Computed values

We ran hybrid DFT (HSE06) on Ir_{Ru} in Ba3 Na1 O9 Ru2 [#194] (1-in-4 replacement) (remark: not the ground state; doubtful: it includes the strain energy of another functional's geometry) and found that its substitution energy E_sub is 0.72 eV.
We ran HSE12 on the (11-20) surface of Tl2GeF6 [P-3m1] (11.6 Å film) and found that its VBM depth below vacuum is 8.65 eV.
When Nb2 Sc1 Si2 [#127] is calculated with SevenNet-l3i5 (machine-learned potential) (remark: without LO-TO splitting), the top zone-centre optical mode is 420 cm-1.
We ran PET-MAD-S 1.6 (machine-learned potential) on the (112̄0) surface plane of Ag1 Pd1 [#187] (d_slab = 8.4 Å) and found that its surface formation energy is 1.42 J/m².
We ran WC on VGaF6 [P-1] and found that its largest local spin magnetic moment μ_spin is 1.817 μB.
When Ag2 Al3 Cu2 [#1] is calculated with EAM (force field), the V/N is 15.6 A^3/atom.
We ran DFT-PBEsol on vanadium substituting for Nb in C1 Nb2 Si1 [#194] (1-in-16 replacement) and found that its density of states N(E) averaged over approximately E_F ± 0.4 eV is 0.414 states/eV per atom.
We ran r²SCAN+rVV10 on Mg_{Au} in sodium aurate (NaAuO₂) [#63] (1-in-8 replacement) and found that its total magnetization of the cell is 0.999 μB and its largest local spin magnetic moment μ_spin is 0.093 μB.
We ran r²SCAN+SOC on Ga1 Ir2 W1 [#123] and found that its density of states N(E) averaged over approximately E_F ± 0.2 eV is 0.335 states/eV per atom and its average band velocity magnitude at E_F is 6.758 10⁵ m/s.
When the (100) surface plane of Cu1 Ni1 Y1 [#51] (d_slab = 10.0 Å) is calculated with WC (remark: doubtful), the density of states N(E) averaged over approximately E_F ± 0.2 eV is 0.691 states/eV per atom.
When O12 Sr3 Ta4 [#204] is calculated with SCAN+rVV10 (remark: doubtful), the density of states N(E) averaged over approximately E_F ± 0.4 eV is 0.160 states/eV per atom.
When O_{N} in N1 Sc1 Zr1 [#156] (1-in-9 replacement) is calculated with hybrid DFT (HSE06), the density of states N(E) averaged over approximately E_F ± 0.4 eV is 0.513 states/eV per atom.